DFT results

| Compound | Symmetry | Theory | Magnetization [T] |
|---|---|---|---|
| IrYb₆O₁₂ | R3̄ | r2SCAN | 0.43 |